Calculated properties

## B$_4$C (Cm), N-for-C substitution (NC), 2a position with (x, y, z) = (0.57, 0, 0.92)
HSE06 hybrid DFT results
(−1/+1) charge transition level above the VBM: 2.71 eV
(−1/+1) charge transition level below the CBM: 1.08 eV

## Mg$_2$OSe (Pmmn), F-for-Se substitution (FSe)
HSE06 hybrid DFT results
(0/+1) charge transition level above the VBM: 2.99 eV
(0/+1) charge transition level below the CBM: 0.58 eV
(−1/0) charge transition level above the VBM: 3.03 eV
(−1/0) charge transition level below the CBM: 0.54 eV

## rhombohedral As2K4Zn (R-3m, No. 166), point defect K_i
HSE06 hybrid DFT results
(0/+1) charge transition level above the VBM: 1.37 eV
(0/+1) charge transition level below the CBM: 0.06 eV

## ZrBaN$_2$ (P4/nmm), vacancy on the N sublattice (VN), Wyckoff 2c, x = 0.25, y = 0.25, z = 0.68
r²SCAN with HSE06 band edges results
remark: further charges may be stable
(+1/+2) charge transition level above the VBM: 1.18 eV
(+1/+2) charge transition level below the CBM: 0.89 eV
(0/+1) charge transition level below the CBM: 0.00 eV